{"formula": "BaPbCl₄", "sg": "P4/mmm, #123", "xc": "LDA", "remark": "without LO-TO splitting", "top zone-centre optical mode [1/cm]": 211}